DFT results

[SG4] intermetallic Sc3RuGa2Zn3 [P-62m]: mean density of states in a window of roughly ±0.4 eV centred on EF = 0.781 states/eV per atom